At the r2SCAN level, oxygen-vacancy–nitrogen complex near the interface of an amorphous HfO2 film on amorphous In3GaZn2O8 (2.9 Å into the amorphous In3GaZn2O8 from interface 1) (remark: one site in one model; includes a wider rearrangement of the stack; a lower structure may be missing; the passivant doesn't stay bonded at the defect; its depth differs with its charge; not checked against measurements) shows an E_b(N) at E_F = E_V of a-In3GaZn2O8 (vs. free N atom, E_b > 0 means bound) of 2.54 eV.